Computed values

[DD-RSH-CAM] ZnInGaO4 (indium gallium zinc oxide) [R3m], Sr substitutional on In (remark: a lower state may be missing; the carriers may be the host's own; a charge may not be stable; the host's gap may be too wide; this method missed its lab check): transition level ε(+/0) measured from the VBM = 0.61 eV, transition level ε(+/0) measured down from the CBM = 3.86 eV
[r2SCAN+rVV10 with HSE06 band edges] wurtzite cadmium sulfide, interstitial N atom, with the pure elements as reservoirs (remark: a lower state may be missing; not checked against measurements): defect formation energy at mid-gap = 3.21 eV, favored charge state for the Fermi level at the gap center = 1 e
[r2SCAN with HSE06 band edges] Si2CN4 [Aea2], B on N's site, on the 8b site with 1 C neighbours at a mean 1.21 Å, with the pure elements as reservoirs (remark: not converged with the cell's size; not checked against measurements): defect formation energy at mid-gap = 3.85 eV, favored charge state for the Fermi level at the gap center = 1 e
[ωB97M-V//ωB97X-D3(BJ)] gas-phase dissociation BBr3(SMe2) → BBr2(SMe2) + Br (remark: not checked against measurements): bond dissociation energy at 0 K = 3.94 eV
[r2SCAN meta-GGA] a-InGaZnO (In:Ga:Zn = 3:2:1), O atom (bonded to 3 Ga; 2.93 Å from the defect) at an O vacancy (charge 0; the missing O was bonded to 2 In and 1 Ga; nearest metals In at 1.8 Å, In at 2.3 Å, Ga at 2.6 Å, Ga at 3.0 Å and Ga at 3.3 Å) (remark: such values missed their lab check; a learned potential made the glass; it may ionize in a larger cell): ¹⁷O C_Q = 4.28 MHz, EFG tensor asymmetry = 0.46
[RPBE//rev-vdW-DF2] reaction 12 TiAl(s) + AlH(CH3)2(g) → 13/2 TiAl2(s) + 7/2 TiH2(s) + 2 TiC(s) (remark: this method missed its lab check, putting depositions too far uphill): electronic energy of reaction = -5.28 eV, reaction Gibbs energy at 200 °C with all gaseous species at partial pressures of 1 bar = -3.90 eV, reaction Gibbs energy at 300 °C with all gaseous species at partial pressures of 1 bar = -3.55 eV, reaction Gibbs energy at 400 °C with all gaseous species at partial pressures of 1 bar = -3.21 eV
[r2SCAN meta-GGA] GaN (gallium nitride), Ru substitutional on Ga, net spin 3 μB at charge 0 and 4 μB at charge -1, in a metastable form at charge 0 (remark: a lower electronic state was found; the spin is unsure; such values missed their lab check): emission FWHM at 0 K for hole capture in charge state -1 = 0.32 eV
[ωB97X-D3(BJ)] gaseous NbCl4(NHMe)⁺, doublet, cation of: tetrachloro(methylamido)niobium (remark: the ion is at best metastable): zero-point vibrational energy = 1.598 eV
[ωB97M-V//ωB97X-D3(BJ)] gas-phase dissociative electron attachment e⁻ + Htfac → CH3C(O)CHCCF3 + OH⁻, parent molecule: trifluoroacetylacetone (enol) (remark: not checked against measurements): thermochemical threshold at 0 K = 3.49 eV
[scalar-relativistic r2SCAN] single gas-phase pair of neutral Cl and Cu atoms, lowest electronic state found: highest occupied molecular orbital (HOMO) energy at r = 1.1 Å = -7.20 eV, highest occupied molecular orbital (HOMO) energy at r = 1.2 Å = -6.86 eV, highest occupied molecular orbital (HOMO) energy at r = 1.3 Å = -6.61 eV, highest occupied molecular orbital (HOMO) energy at r = 1.4 Å = -6.43 eV, highest occupied molecular orbital (HOMO) energy at r = 1.5 Å = -6.31 eV, highest occupied molecular orbital (HOMO) energy at r = 1.6 Å = -6.22 eV
[r2SCAN meta-GGA] LiTaO3 (lithium tantalate) [R3c], LiNbO3-type structure, in tension along [10-11], other stresses relaxed: d(Li–O) of the most stretched bond at tensile strain ε = 0% = 2.034 Å, d(Li–O) of the most stretched bond at tensile strain ε = 1% = 2.052 Å, d(Li–O) of the most stretched bond at tensile strain ε = 2.5% = 2.087 Å, d(Li–O) of the most stretched bond at tensile strain ε = 5% = 2.164 Å, d(Li–O) of the most stretched bond at tensile strain ε = 7.5% = 2.328 Å, d(Li–O) of the most stretched bond at tensile strain ε = 8.8% = 2.500 Å
[rev-vdW-DF2//r2SCAN+rVV10] Mo(110) + 0.5 ML O (2×1, 3-fold hollow) + 14.3 Cl(ads) per nm², reaction HCl(g) → Cl(surface) + 1/2 H2(g), 1.12 nm² cell (remark: r2SCAN+rVV10 missed its lab check; a rebuilt layer, which a real surface needn't reach): mean ΔE_rxn from zero up to this coverage = -0.57 eV
[a collision-limit estimate on ωB97M(2)//PBE0-D3(BJ)] gas-phase reaction GaMe3(py) → GaMe3 + pyridine, py: pyridine (remark: not checked against measurements): log10 of the upper limit to the high-pressure-limit rate constant (s⁻¹) at 200 °C = 9.4, log10 of the upper limit to the high-pressure-limit rate constant (s⁻¹) at 300 °C = 10.8, log10 of the upper limit to the high-pressure-limit rate constant (s⁻¹) at 400 °C = 11.9
[transition-state theory on rev-vdW-DF2//r2SCAN+rVV10] a-Si3N4 surface bearing 4.3 NH2 groups and 4.3 NH groups per nm², reaction N-H* + Mo(PhEt)2 → N-Mo(PhEt)(PhEt·H)* (Mo(PhEt)2 = bis(ethylbenzene)molybdenum), 1.16 nm² cell, gas at 10 Pa (remark: this method missed its lab check on sticking probabilities; a lower path may exist; crowded by its periodic images; its edge-sharing tetrahedra may be unusually reactive; one patch of a glass that a learned potential made; the slab has a lower form; with estimated vibrations): log k (base 10, k in s⁻¹) for the surface reaction from the adsorbed state at 250 °C = -7.0
[PBEsol ΔSCF on r2SCAN geometries] monoclinic ZrO2 [P21/c], Sn on Zr's site, charge -2, atom: Sn with 7 O at 2.14 to 2.60 Å, part of the defect (remark: such values missed their lab check, which had only other elements): Sn 3d binding energy minus that of tin substituting for zirconium in charge state 0 = -2.02 eV
[PBEsol on r2SCAN+rVV10 geometries] a vacancy of O at the 180° domain wall on (010) in polar orthorhombic (Pca21) HfO2, with the tetragonal pattern kept and the polar layers in register, charge +2, defect at (0.25, 0.75, 0.25) of the non-polar parent's cell, 3-fold O site, one defect per 106 Å² of wall (remark: not checked against measurements; a lower form on the path isn't counted; uncorrected for its images' field, which can attract the wall): defect-to-DW binding energy (positive means attraction) = 0.330 eV
[harmonic transition-state theory on optB88-vdW//rev-vdW-DF2] surface reaction CHCHCHCHCHCHCC_ads → CHCHCHCC_ads + CHCHCH_ads over Cu(111) (remark: the same calculation in rev-vdW-DF2 missed its lab check on barriers): log10 of the forward rate coefficient in s⁻¹ at 200 °C = -1.7, log10 of the forward rate coefficient in s⁻¹ at 300 °C = 0.9, log10 of the forward rate coefficient in s⁻¹ at 400 °C = 2.7, log10(k_rev/s⁻¹) at 300 °C, per site at unit coverages = 10.5
[r2SCAN meta-GGA] amorphous In-Ga-Zn oxide (In:Ga:Zn = 2:1:2), In atom (bonded to 5 O; 2.95 Å from the defect) at an O vacancy holding one H (charge -1; as H on metal; the missing O was bonded to 3 In; nearest metals In at 2.1 Å, In at 2.1 Å, In at 2.2 Å, Ga at 3.3 Å and In at 3.3 Å) (remark: not checked against measurements; a learned potential made the glass; metals trap two of the electrons, and in HSE06 such forms are almost never as stable as charge +1; without the cell's charged background, about 0.2 eV higher per unit of positive charge; with the core hole its sign may differ): In 1s binding energy shift in the initial-state approximation, relative to the In mean in the pristine film = -0.14 eV, change in the atom's initial-state In 1s binding energy on introducing the defect = -0.12 eV
[rev-vdW-DF2] Si(111) with every atop Si site capped by one H atom, ordered monolayer of the alkyne C14H26 (Si-H* + R-C≡CH → Si-CH=CHR*, R = dodecyl), 5.21 molecules per nm², 2 per cell: tail gauche bond count = 0 per cell, average number of bonds between adsorbate and surface, N_b = 1 per molecule, average C(molecule)–Si(surface) bond distance = 1.89 Å
[transition-state theory on optB88-vdW//r2SCAN+rVV10] amorphous Ta2O5 with 4.7 OH per nm², reaction [C2H5O]* + MoO2Cl2 → Cl* + [C2H5O]MoO2Cl at a full inhibitor layer of ethanol (bound by EtOH + OH* → C2H5O* + H2O; 4.7 per nm²), less one molecule per cell,, 1.27 nm² cell, gas at 10 Pa (remark: not checked against measurements; in the adsorbed product the ligand only bridges to the surface; one patch of a glass that a learned potential made; the slab has a lower form; with estimated vibrations): Arrhenius activation energy of the gaseous product's desorption step, 400 °C = 1.00 eV, log10 of the rate coefficient for desorption of the gaseous product in s⁻¹ at 400 °C = 12.6
[PBEsol ΔSCF on r2SCAN+rVV10 geometries] amorphous SiO2 with 4.1 OH groups/nm², Sn atom (in C2H6NSn; bonded to N, and to 3 O of the surface) of the adsorbed product of the step O-H* + (O)2Sn(NMe2)2* → (O)3Sn(NMe2)* + HNMe2 (earlier: Sn(NMe2)4 binds at O-H and loses NMe2 as HNMe2, then the grafted group loses NMe2 as HNMe2 to another O-H), coverage 0.69 per nm² (remark: not checked against measurements; one small patch, and a learned potential made the glass; the surface is metastable, as it has a lower form; the product may have lower forms): core-level Sn 3d5/2 binding-energy shift (relative to Sn bonded to 4 N in gaseous Sn(NMe2)4) = 1.83 eV
[PBEsol ΔSCF on r2SCAN+rVV10 geometries] hydroxylated wurtzite ZnO(0001), with 5.6 bridging OH per nm², N atom (bonded to 2 H and C, and to Zn of the surface; donating 2 H bonds to O) of intact adsorbed aniline, coverage 0.92 per nm² (remark: the slab has an unscreened polarization field; the slab's own field lowers the top's lines by roughly 0.2 eV against the substrate's; a bond of the surface opens): N 1s binding energy (referenced to the vacuum level of the adsorbate-free surface, calibrated to one measured line) = 403.09 eV
[transition-state theory with Eckart tunneling on ωB97M-V//ωB97X-D3(BJ)] insertion channel of the gas-phase SiCl2 + SiH2Cl2 reaction leading to SiHCl2SiHCl2 (remark: this method missed its lab check on rates; may be far slower at low pressure): log10 of the reaction efficiency k/k_coll at 100 °C in the high-pressure limit = -16.3, log10 of the reaction efficiency k/k_coll at 200 °C in the high-pressure limit = -13.9, log10 of the reaction efficiency k/k_coll at 300 °C in the high-pressure limit = -12.4, log10 of the reaction efficiency k/k_coll at 400 °C in the high-pressure limit = -11.3
[HSE06 on r2SCAN geometries] a-InGaZnO (In:Ga:Zn = 4:2:3), O atom (bonded to 2 In, 1 Ga and 1 Zn; to 2 In and 1 Zn without the defect; 2.73 Å from the defect) at an O vacancy holding one H (charge +1; as H on metal; the missing O was bonded to 1 In, 1 Ga and 1 Zn; nearest metals Ga at 2.0 Å, Zn at 2.0 Å, In at 2.2 Å, In at 3.2 Å and In at 3.3 Å) (remark: such values missed their lab check; a learned potential made the glass; includes a lasting rearrangement of the glass): ¹⁷O C_Q = 3.62 MHz